Simulation summary

ωB97X-D3(BJ) gives gaseous AuCl2 (name: gold dichloride) a centre-to-ligand Au–Cl distance of 2.197 angstrom and an angle Cl-Au-Cl of 180 deg.
ωB97X-D3(BJ) predicts that gaseous AuCl(CNMe) (name: chloro(methyl isocyanide)gold) has an Au–Cl distance of 2.253 angstrom, a centre-to-ligand Au–C distance of 1.935 angstrom and a C-Au-Cl bond angle of 180 deg.
PBE0-D3(BJ) gives gaseous AuCl(NH3) an Au-Cl internuclear separation (center-ligand) of 2.224 angstrom, an Au-N internuclear separation (center-ligand) of 2.073 angstrom, a central Au atomic charge from intrinsic atomic orbitals of 0.34 e and a Bader charge of the central Au atom of 0.27 e.